Calculated properties

According to r2SCAN+rVV10, C₂₂H₁₈Cu₄I₄N₄S₂ [#2] has a ratio of bulk modulus to shear modulus of 1.91, a speed of longitudinal sound waves of 2.81 km/s, a S-wave velocity V_S of 1.56 km/s, an average speed of sound of 1.74 km/s, a θ_D of 221 K and a theoretical minimum κ_L of 0.60 W/mK.
According to r²SCAN, P4 Sr3 Zn2 [#12] has a ratio of bulk modulus to shear modulus of 1.53, a speed of longitudinal sound waves of 5.11 km/s, a S-wave velocity V_S of 3.02 km/s, an average speed of sound of 3.35 km/s, a θ_D of 351 K and a theoretical minimum κ_L of 0.77 W/mK.
At the r²SCAN level, N1 Pt1 Ta1 V2 [#123] (remark: metallic, and in good metals electrons carry most of the heat) shows a ratio of bulk modulus to shear modulus of 1.74, a speed of longitudinal sound waves of 5.88 km/s, a S-wave velocity V_S of 3.35 km/s, an average speed of sound of 3.73 km/s, a θ_D of 469 K and a theoretical minimum κ_L of 1.3 W/mK.
According to r2SCAN+rVV10, C₁₀H₂₈Cl₄P₄Si [#2] has a ratio of bulk modulus to shear modulus of 2.46, a speed of longitudinal sound waves of 3.46 km/s, a S-wave velocity V_S of 1.78 km/s, an average speed of sound of 1.99 km/s, a θ_D of 268 K and a theoretical minimum κ_L of 0.80 W/mK.
At the r²SCAN level, Au2 Ba1 Ge1 Sn1 [#129] (remark: metallic, and in good metals electrons carry most of the heat) shows a ratio of bulk modulus to shear modulus of 2.47, a speed of longitudinal sound waves of 3.31 km/s, a S-wave velocity V_S of 1.70 km/s, an average speed of sound of 1.90 km/s, a θ_D of 195 K and a theoretical minimum κ_L of 0.44 W/mK.
According to r²SCAN, CuPt-ordered GaAs₀.₅P₀.₅ has a ratio of bulk modulus to shear modulus of 1.52, a speed of longitudinal sound waves of 5.61 km/s, a S-wave velocity V_S of 3.33 km/s, an average speed of sound of 3.68 km/s, a θ_D of 395 K and a theoretical minimum κ_L of 0.88 W/mK.
According to r²SCAN, Er1 Na1 P2 S6 [#2] has a ratio of bulk modulus to shear modulus of 1.77, a speed of longitudinal sound waves of 4.01 km/s, a S-wave velocity V_S of 2.27 km/s, an average speed of sound of 2.53 km/s, a θ_D of 267 K and a theoretical minimum κ_L of 0.60 W/mK.
According to r²SCAN, CaIr3Si2 [P6/mmm] (remark: metallic, and in good metals electrons carry most of the heat) has a ratio of bulk modulus to shear modulus of 1.84, a speed of longitudinal sound waves of 5.47 km/s, a S-wave velocity V_S of 3.07 km/s, an average speed of sound of 3.42 km/s, a θ_D of 402 K and a theoretical minimum κ_L of 1.0 W/mK.
According to r²SCAN, Cr4 Fe1 Nb5 [#123] (remark: metallic, and in good metals electrons carry most of the heat) has a ratio of bulk modulus to shear modulus of 2.97, a speed of longitudinal sound waves of 5.68 km/s, a S-wave velocity V_S of 2.74 km/s, an average speed of sound of 3.08 km/s, a θ_D of 373 K and a theoretical minimum κ_L of 1.0 W/mK.
According to r²SCAN, In1 Ir2 Y5 [#140] (remark: metallic, and in good metals electrons carry most of the heat) has a ratio of bulk modulus to shear modulus of 2.69, a speed of longitudinal sound waves of 3.58 km/s, a S-wave velocity V_S of 1.79 km/s, an average speed of sound of 2.00 km/s, a θ_D of 202 K and a theoretical minimum κ_L of 0.46 W/mK.
At the r²SCAN level, spinel MnCr₂S₄ shows a ratio of bulk modulus to shear modulus of 2.38, a speed of longitudinal sound waves of 6.10 km/s, a S-wave velocity V_S of 3.16 km/s, an average speed of sound of 3.54 km/s, a θ_D of 399 K and a theoretical minimum κ_L of 0.99 W/mK.
At the r²SCAN level, Cu6 S8 Ta1 Ti1 [#115] (remark: metallic, and in good metals electrons carry most of the heat) shows a ratio of bulk modulus to shear modulus of 1.68, a speed of longitudinal sound waves of 4.07 km/s, a S-wave velocity V_S of 2.35 km/s, an average speed of sound of 2.60 km/s, a θ_D of 283 K and a theoretical minimum κ_L of 0.65 W/mK.